First-principles data

HSE06 predicts that Ca on Ga's site in wurtzite GaN (P63mc) (charge 0, spin 1/2, about Cs symmetry, nucleus: Ga with 4 N at 1.93 to 1.96 Å, 1.96 Å from the atom with the most spin, mean of 2 alike) has a nuclear quadrupole coupling constant (NQCC) of gallium-69 of 21.5 MHz, a η_Q of 0.29, a local spin population from Voronoi analysis of -0.008 electrons, an integrated s spin density inside the atomic PAW sphere of -0.006 electrons, a N_p↑ − N_p↓ in the atom's PAW sphere of -0.012 electrons and a N_d↑ − N_d↓ in the atom's PAW sphere of 0.008 electrons.

r2SCAN predicts that As_Al substitutional defect at a 90° Shockley partial with Al core in aluminum arsenide (AlAs) (#216) (Burgers vector 1/6⟨112⟩, line along ⟨110⟩, glide plane (111), core structure: glide set, with the double-period reconstruction, one defect per 16.1 Å of line) (remark: not checked against measurements) has an ε(+2/+1) − E_VBM in the bulk of 0.39 eV and an ε(+1/0) − E_VBM in the bulk of 0.87 eV.

HSE06 predicts that a Sn-for-Hf substitution complexed with a Cu interstitial defect (Sn_Hf–Cu_i) in monoclinic hafnia (charge 0, spin 1/2, about C1 symmetry, nucleus: Hf with 7 O at 2.02 to 2.26 Å, 3.91 Å from the atom with the most spin) (remark: hardly checked against measurements for such a metal; this charge is never the stable one; the isotropic part lacks core polarization) has a ¹⁷⁷Hf principal hyperfine coupling constant (smallest in magnitude) of 6.59 MHz, a ¹⁷⁷Hf principal hyperfine coupling constant (middle by magnitude) of 6.93 MHz and a ¹⁷⁷Hf A-tensor eigenvalue of largest magnitude of 9.38 MHz.

LAK ΔSCF on r2SCAN geometries gives an O atom (neighbours Ga at 1.86 Å (which has 4 O), In at 2.08 Å (5 O), In at 2.09 Å (6 O)) in amorphous In-Ga-Zn oxide (In:Ga:Zn = 2:3:1) (defect-free, quenched sample 5) (remark: not checked against measurements; a learned potential made the glass) a ΔBE(O 1s) relative to the O mean in the defect-free film of -0.20 eV.

PBEsol gives Hf0.5Zr0.5O2:Tm (6.25 cat%) in the monoclinic P21/c phase with compensating V_O on 1.56% of sites (σ = 0, single SQS configuration, Hf15Zr15Tm2O63) a mean static dielectric constant at fixed strain of 18.9, a lowest principal static κ at fixed strain of 16.0, an ε_2^S (static, ε_1^S ≤ ε_2^S ≤ ε_3^S, principal values) of 19.5 and a largest principal static relative permittivity ε^S of 21.2.

r2SCAN with HSE06 band edges predicts that P on Zn's site in MgZn3Se4 (P-43m) (an ordered alloy) (remark: the host's gap may be too narrow) has a charge-state transition level (+/0) referenced to the VBM of 1.61 eV, a charge-state transition level (+/0) under the CBM of 1.02 eV, a charge-state transition level (0/−) referenced to the VBM of 2.15 eV and a charge-state transition level (0/−) under the CBM of 0.49 eV.

r2SCAN gives a N-for-O substitution complexed with a Na interstitial defect (N_O–Na_i) in low quartz (silicon dioxide) (lowest formation energy configuration for each q) (remark: not checked against measurements) a V_rel (q = 0) of 21.8 Å^3, a formation energy sensitivity to equibiaxial tensile strain in the (001) plane for the defect with charge 0, ∂E_form/∂ε of -121 meV/%, a minimum ∂E_form/∂ε over orientations, uniaxial tension along [100] with lateral relaxation, charge state 0 of -85 meV/% and a strain sensitivity of the defect formation energy under [100] uniaxial tensile stress, signed maximum over orientations (q = 0) of -1 meV/%.

DD-PBE0 on HSE06 geometries predicts that a Be-for-Al substitution complexed with a N vacancy (BeAl–VN) in wurtzite aluminum nitride (charge -1, spin 1/2, about Cs symmetry, nucleus: Al with 3 N at 1.92 to 1.96 Å, 2.98 Å from the atom with the most spin, mean of 2 alike) has a local spin population from Voronoi analysis of 0.157 electrons.

r2SCAN gives a Tc-for-Si substitution (TcSi) in β-silicon nitride (μ_tot(q = -5) = 2 μB, μ_tot(q = -6) = 1 μB) (remark: an unsure charge correction; such energies were too low in their lab check) an E_abs for electron photoemission to the conduction band from q = -6 (vertical) of 0.82 eV and a vertical optical emission energy, defect to valence band, charge -6 before capture of 4.17 eV.

HSE06 ΔSCF on r2SCAN geometries predicts that the nearest metal to an H on metal at an O vacancy holding two H (charge +2) in amorphous In-Ga-Zn oxide (In:Ga:Zn = 2:1:3) (remark: not checked against measurements; a learned potential made the glass; without the cell's charged background, about 0.2 eV higher per unit of positive charge; some sites include a lasting rearrangement of the glass) has a mean In 3d core-level binding-energy shift over 4 In sites (relative to the In mean in the defect-free film) of 0.27 eV, a minimum In 3d core-level binding-energy shift over 4 In sites (relative to the In mean in the defect-free film) of 0.14 eV and a highest indium 3d binding-energy shift among the 4 sites occupied by indium, with that element's mean in the defect-free film taken as zero of 0.39 eV.

r2SCAN with half a core hole predicts that a random O atom in amorphous multicomponent oxide with In, Ga and Zn cations in a mole ratio of 1:3:6 (pristine structure) (remark: such values missed their lab check; a learned potential made the glass) has an O K-edge XAS centroid (528–548 eV, 1 eV broadening, calibrated to the measured ZnO peak, averaged over the 7 O sites bonded to 1 In, 1 Ga and 2 Zn) of 538.86 eV, a spectral centroid E_c of the O K-edge absorption over 528–548 eV at 1 eV broadening, calibrated using the measured ZnO peak and averaged over the 3 sites with 1 In + 2 Zn coordination of 538.52 eV, a spectral centroid E_c of the O K-edge absorption over 528–548 eV at 1 eV broadening, calibrated using the measured ZnO peak and averaged over the 6 sites with 1 In + 3 Zn coordination of 538.91 eV and an O K-edge NEXAFS centroid position (528 to 548 eV, broadened by 1 eV, energy axis calibrated on the experimental ZnO peak, mean of the 3 absorbing sites with a first coordination shell of 4 Zn) of 538.86 eV.

HSE06 ΔSCF on r2SCAN geometries gives a Ga atom (with a share of the trapped electrons; neighbours O at 1.86, 1.91 and 1.96 Å; nearest metal In at 2.78 Å; 4.8 Å from the defect) at an O vacancy holding one H (charge -1; as H on metal; the missing O was bonded to 3 In; nearest metals In at 2.0 Å, In at 2.1 Å, In at 2.3 Å, In at 3.1 Å and In at 3.3 Å) in amorphous In-Ga-Zn oxide (In:Ga:Zn = 4:1:1) (remark: not checked against measurements; a learned potential made the glass; metals trap two of the electrons, and in HSE06 such forms are almost never as stable as charge +1; includes a lasting rearrangement of the glass; without the cell's charged background, about 0.2 eV higher per unit of positive charge) a ΔBE(Ga 2p) relative to the Ga mean in the defect-free film of -0.23 eV.